First-principles data

With r2SCAN+rVV10, we obtain for a surface W atom (bonded to 10 W, and to N of the adsorbate; 0.1 Å above the adsorbate-free surface's top heavy atom; one of 4 alike) beside reacted Ta(NMe2)5 (split into C8H24N4Ta (on W) and C2H6N (on W)) on uncovered (110) face of tungsten (coverage 0.88 per nm²) (remark: other products may be lower) a W-W bond length (min) of 2.70 Å, a largest bond length d(W–W) of 3.17 Å and a distance from surface W to the bonded N atom of the adsorbate of 2.24 Å.